Simulation summary

- NeAs2 [P63/mmc]: hybrid DFT (HSE06) calculated minimum vertical gap between the valence and conduction bands 2.76 eV
- K3BaMgSn [P3m1]: DFT (r2SCAN) net magnetic moment μ 0.05 μB/atom
- Rb2U2O7 [P21/c]: DFT (r2SCAN) calculated energy band gap 2.09 eV
- 1T-tin diselenide [P-3m1], temperature: 300: r²SCAN+rVV10 vdW-corrected r2SCAN phonon thermal conductivity κph in the direction of best heat conduction at 300 K 9.7 W/(m K), isotope-pure κph at T = 300 K, averaged over directions (BTE, r2SCAN) 7.14 W/(m K), 4-phonon to total scattering rate ratio for heat-carrying modes (phonon BTE, r2SCAN, 300 K) 5 %, r2SCAN BTE mean free path Λ50 at 50% thermal conductivity accumulation at 300 K 31.9 nm
- Li3Pt2 [R-3m]: DFT (r2SCAN) ρel-ph (T = 300 K, lowest-resistivity direction) 3.40 uOhm cm, ρ_max/ρ_min over crystal directions 7.41, phonon-limited resistivity at 77 K from the Ziman formula (r2SCAN) 0.74 uOhm cm, r2SCAN phonon-limited TCR at 300 K 0.374 % per K, Drude relaxation time at 300 K (r2SCAN) 23.9 fs, plasma energy ħω_p (r2SCAN) 6.55 eV
- Na6ZnO4 [P63mc]: DFT (r2SCAN) net magnetic moment μ 0.00 μB/atom
- Li5Nb5W3O24 [R3]: DFT (r2SCAN) lowest principal piezoelectric d coefficient (E ∥ polar axis) 0.3 pC/N, maximum thickness-shear electromechanical coupling coefficient k² 56.8 %, max. clamped-film piezoelectric constant e31,f 5.04 C m⁻², maximum energy harvesting figure of merit e31,f²/ε 55.1 GPa
- Ba3Hg10In [Immm]: r²SCAN+rVV10 heat of formation -0.48 eV atom⁻¹
- CuSi2P3 [Cc]: DFT (r2SCAN) density ρ 3.30 g/cc, cohesive energy 4.18 eV atom⁻¹
- SrNiPt2Al2 [Cmmm]: phonons alone in PBEsol, at 300 K electron mean free path at 300 K 15.3 nm
- ThRu2P2 [I4/mmm]: anisotropic Eliashberg theory in PBEsol anisotropic Eliashberg Tc 0.6 K
- RbNaCd2Sb2 [P-3m1]: hybrid DFT (HSE06) calculated energy band gap 0.38 eV
- Zr3O4F4 [I-42m]: DFT (r2SCAN) density ρ 5.26 g/cc, cohesive energy 6.71 eV atom⁻¹
- YSc2Se3Cl3 [Pmmn]: DD-r²SCANH with spin-orbit coupling calculated energy band gap 3.15 eV
- neodymium hexaboride [Pm-3m]: DFT (r2SCAN) ω_max(Γ) without LO-TO splitting 1292 cm-1, minimum optical vibrational frequency 158 cm-1, root-mean-square vibrational frequency 689 cm-1 [observed: highest zone-centre phonon = 1274 cm⁻¹ (A1g mode, Raman)]
- TcAuZn2 [P4/mmm]: DFT (r2SCAN) heat of formation -0.02 eV atom⁻¹